Simulation summary

Within r2SCAN meta-GGA, Sc4SiTe3 (P2/c, No. 13) is found to have a calculated band gap of 0.0 eV.